With r2SCAN+U, we obtain for wolframite-type magnesium tungstate (space group P2/c) an elastic shear modulus of 70 GPa and a Young's modulus E of 182 GPa.
Calculations on the (310) surface plane of CuAl2-type diiron boride with r2SCAN yield a vacuum work function of 4.40 eV. Measurements on Fe2B (I4/mcm) find a work function of 3.3 eV.
Calculations on Bi3InS6 (space group R3m) with HSE06 yield a calculated lowest direct bandgap of 1.46 eV and a calculated band gap with SOC of 0.82 eV.
With r2SCAN, we obtain for hafnium dissolved at low concentration in C15 TiCr2 a ΔH_sol(Hf) of 0.15 eV, a solution energy of Hf at the solubility limit of 0.20 eV and a relaxation volume of the Hf solute of 4.3 Å³.
With r2SCAN, against HSE06's band edges, we obtain for a phosphorus interstitial defect (P_i) in CdBe2Se3 (space group Fdd2) a donor CTL below the CB minimum of 1.84 eV, an acceptor ionization energy ΔEA from the valence band edge of 1.50 eV and a deepest defect energy level (above the VBM or below the CBM, whichever is closer) of 1.50 eV.
Calculations on PdV2O6 (space group C2/c) with derived from HSE06, and from the study of doping limits (r2SCAN, against HSE06's band edges) yield a width of the Fermi-level window between the doping limits of 1.86 eV.
With r2SCAN+rVV10, we obtain for TbB (space group R-3m) an elastic shear modulus of 38 GPa and a Young's modulus E of 99 GPa.
With r2SCAN+U, we obtain for interstitial He in La9Ni5O19 (space group Fmm2) an E_bind (single He interstitial) of -0.19 eV, a partial atomic volume of a single added He atom of 1.1 Å³ and a Δμ_tot of the cell upon incorporation of a single He atom of 0.00 Bohr magnetons.